Calculated properties

Si(111) with one Cl on each top Si atom, etch step (*Si)2SiCl2 + HCl(g) → (*Si)SiCl3 + *SiH (HCl breaking the Si-Si back bond; once the site has reacted with 1 HCl), 1.15 nm² cell by r²SCAN+rVV10 (remark: includes the strain of a crowded layer) -> ZPE correction to the activation energy from the adsorbed state -0.08 eV, zero-point energy correction to the transition-state energy, relative to the separated reactants -0.05 eV, zero-point energy change upon adsorption prior to reaction 0.02 eV, zero-point correction to ΔE$_r$, infinitely separated reactants to product 0.07 eV